Computed values

r²SCAN predicts that ordered W1.5Mo0.5B (Cmmm) (treated as non-magnetic) has a formation energy of -0.3 eV per atom.

r2SCAN+D4 predicts that Br2GaGeI3 (P-1) has a volume of 37 Å³ per atom.

r2SCAN+U+rVV10 predicts that vanadium(II) bromide (Fd-3m) has a volume of 26 Å³ per atom.

r²SCAN predicts that FeRu3 (P63/mmc) has a density of 11.38 g/cm³, an energy above competing phases of 102 meV/atom, a cohesive energy of 5.79 eV/atom and a states at Fermi level of 0.71 per eV per atom.

r²SCAN gives CaCN2 (R-3m) a density of 2.30 g/cm³, an energy above competing phases of -453 meV/atom and a cohesive energy of 5.84 eV/atom. In experiments on it, the density is 2.29 g/cm³ (hexagonal, 298 K).

r²SCAN predicts that AlMnY (R-3m) has a volume of 20 Å³ per atom.

r2SCAN+U predicts that BiF3Fe2 (C2) has a density of 6.40 g/cm³ and an energy above competing phases of 515 meV/atom.

r²SCAN gives Ba3Bi2Ca3Ga (P-62m) a largest atomic moment of 0.08 μB, a magnetisation of 0.03 T, a size of the spin polarisation at Fermi level of 94 % and a lead of parallel spins over the best other order of 21 meV per magnetic atom.

GGA-PBE predicts that Li2(N3)Cl (C222) has a volume of 21 Å³ per atom.

r2SCAN+rVV10 predicts that Br5In4Na (Pmma) has a formation energy of -0.9 eV per atom.

r2SCAN+U predicts that LiCrBO3 (P-1) has a largest atomic moment of 3.10 μB, a magnetisation of 0.00 T and a lead of parallel spins over the best other order of -32 meV per magnetic atom.

GGA-PBE gives PbLa4I5 (C2/m) a volume of 42 Å³ per atom.